Simulation summary

At the PW91 level, the (010) face of ordered Ge0.5Si0.5O2 in P21/c, No. 14 (8.7 Å film) (remark: doubtful: it includes the strain energy of another functional's geometry) shows a surface energy of 0.95 J/m2.
At the PET-OMat-S (machine-learned potential) level, the (110) face of beta-Y2Si2O7 (10.8 Å film) shows a surface energy of 0.92 J/m2.
According to PBEsol, the (010) face of FeAsS in P21/c, No. 14 (8.4 Å film) (remark: doubtful) has a surface energy of 1.47 J/m2.
According to PBEsol, the (11-20) face of HfVN2 in P-6m2, No. 187 (8.9 Å film) has a surface energy of 1.66 J/m2.
At the EAM (force field) level, the (001) surface of MoPt in Pmma (9.8 Å film) shows a surface energy of 2.06 J/m2.
According to PBEsol, the (110) surface of B2 AgSc in Pm-3m (14.4 Å film) has a surface energy of 1.27 J/m2.
At the r2SCAN level, the (11-20) face of LiCuCl2 in P3m1, No. 156 (7.8 Å film) (remark: doubtful: it includes the strain energy of another functional's geometry) shows a surface energy of 0.18 J/m2.
At the PBEsol level, the (11-20) face of InAlCO in P3m1, No. 156 (3.4 Å film) shows a surface energy of 1.07 J/m2.
At the r2SCAN level, the (010) surface of Ta2WMoN4 in Cm (7.6 Å film) (remark: doubtful: it includes the strain energy of another functional's geometry) shows a surface energy of 1.18 J/m2.
At the r2SCAN+rVV10 level, the (010) surface of TaVO5 in P21/m (9.3 Å film) shows a surface energy of 0.94 J/m2.
At the PBEsol level, the (110) face of ordered Si1.5Ge0.5C in C2221, No. 20 (13.6 Å film) shows a surface energy of 1.37 J/m2.
According to LDA, the (100) surface of HfO2 in P42/nmc (9.0 Å film) (remark: doubtful: it includes the strain energy of another functional's geometry) has a surface energy of 1.95 J/m2.
Experiment gives Pd (fcc, Fm-3m) a mean surface energy of 2.1 J/m². At the PBEsol level, the (001) face of Pd in Fm-3m, No. 225 (7.8 Å film) shows a surface energy of 1.90 J/m2.
At the LDA level, the (010) face of lautite (CuAsS) (7.5 Å film) (remark: doubtful: it includes the strain energy of another functional's geometry) shows a surface energy of 0.70 J/m2.
According to PBE, the (010) surface of TiMo2 in Fmmm (6.9 Å film) has a surface energy of 2.48 J/m2.
At the PW91 level, the (10-10) face of SrCa2F6 in P-3m1, No. 164 (10.2 Å film) (remark: doubtful: it includes the strain energy of another functional's geometry) shows a surface energy of 0.83 J/m2.
At the SevenNet-0 (machine-learned potential) level, the (010) face of NbMnP in Pnma, No. 62 (7.1 Å film) shows a surface energy of 2.13 J/m2.
When Cu (Fm-3m) is measured, the mean surface energy is 1.65 J/m² (solid-vapor). According to WC, the (110) face of face-centered cubic Cu (7.5 Å film) (remark: doubtful: it includes the strain energy of another functional's geometry) has a surface energy of 1.90 J/m2.
Measurements on Ta (Im-3m) find a mean surface energy of 2.5 J/m² (solid at melting point). At the SevenNet-0 (machine-learned potential) level, the (001) face of Ta in Im-3m, No. 229 (21.3 Å film) shows a surface energy of 2.67 J/m2.
According to LDA, the (11-20) surface of In2GaPAs2 in P3m1 (6.2 Å film) (remark: doubtful: it includes the strain energy of another functional's geometry) has a surface energy of 0.75 J/m2.
According to PET-OMat-S (machine-learned potential), the (111) surface of antifluorite Be2B in Fm-3m (13.2 Å film) has a surface energy of 1.47 J/m2.
At the PBE+D4 level, the (110) face of CaSO4 in F-43m, No. 216 (9.0 Å film) (remark: doubtful: it includes the strain energy of another functional's geometry) shows a surface energy of 0.43 J/m2.
At the PBEsol level, the (110) surface of BaCa in Pm-3m (13.1 Å film) shows a surface energy of 0.41 J/m2.
At the PET-MAD-S 1.6 (machine-learned potential) level, the (110) face of chalcopyrite AgInSe2 in I-42d, No. 122 (12.9 Å film) shows a surface energy of 0.33 J/m2.
According to TPSS, the (11-20) face of CdHg2S3 in P3m1, No. 156 (8.3 Å film) (remark: doubtful: it includes the strain energy of another functional's geometry) has a surface energy of 0.18 J/m2.
At the PBE level, the (001) surface of Zr3VO8 in Immm (3.4 Å film) shows a surface energy of 1.45 J/m2.
In the lab, the (110) surface of GaP (F-43m) shows a surface energy of 1.9 J/m² (zinc-blende, (110) face). At the LAK level, the (110) face of cubic GaP (7.7 Å film) (remark: doubtful: it includes the strain energy of another functional's geometry) shows a surface energy of 0.91 J/m2.
At the PBEsol level, the (0001) face of hexagonal CrSi2 (4.2 Å film) (remark: doubtful: it includes the strain energy of another functional's geometry) shows a surface energy of 2.24 J/m2.
At the PBE level, the (110) face of TaTiSi4 in F222, No. 22 (4.1 Å film) (remark: doubtful: it includes the strain energy of another functional's geometry) shows a surface energy of 1.97 J/m2.
At the LDA level, the (110) face of chalcopyrite MgSiP2 (16.2 Å film) (remark: doubtful: it includes the strain energy of another functional's geometry) shows a surface energy of 1.00 J/m2.
At the PBE level, the (110) face of HfNbCN in P4/mmm, No. 123 (6.7 Å film) shows a surface energy of 1.49 J/m2.
According to r2SCAN, the (11-20) face of CdZn2S2Se in P3m1, No. 156 (3.9 Å film) has a surface energy of 0.30 J/m2.